Calculated properties

* β-N4Si3, V(Si) center, charge -3, spin 1/2, about Cs symmetry, nucleus: N with 3 Si at 1.72 to 1.78 Å, 2.83 Å from the atom with the most spin: DFT-HSE06 isotropic ¹⁴N hyperfine coupling a 3.66 MHz, axial ¹⁴N hyperfine coupling b (A∥ = a + 2b) 0.82 MHz, quadrupole coupling eQVzz/h of ¹⁴N -2.75 MHz, field-gradient asymmetry η 0.04, net spin on the atom (in its Voronoi cell) 0.013 electrons, net s spin on the atom (in its PAW sphere) 0.001 electrons
* wurtzite GaN (P63mc), interstitial N, charge +1, spin 1, about Cs symmetry, nucleus: N with 1 N at 1.26 Å and 2 Ga at 1.96 Å, part of the defect and with the most spin, mean of 2 alike: PBEsol on HSE06 geometries isotropic ¹⁴N hyperfine coupling a 6.96 MHz, axial ¹⁴N hyperfine coupling b (A∥ = a + 2b) 10.8 MHz, quadrupole coupling eQVzz/h of ¹⁴N 0.64 MHz, net spin on the atom (in its Voronoi cell) 0.743 electrons